Computed values

α-Ga2O3 (R-3c) with Nb on 6.25% of the Ga sites (2.6×10²¹ cm⁻³), periodic array of neutral dopants, at the undoped r2SCAN lattice, no spin-orbit coupling by LAK on r2SCAN geometries (remark: not checked against measurements) => first moment of the majority-spin Nb d-derived conduction-band level, measured from the VBM 5.12 eV, majority-spin conduction-band Nb d level, bottom relative to E_VBM 5.01 eV, majority-spin Nb d band top in the conduction band, referenced to the valence band maximum 5.22 eV, occupation of the Nb d level in the conduction band in the majority-spin channel 0.0 %, niobium share of the majority-spin Nb d band in the conduction band 79 %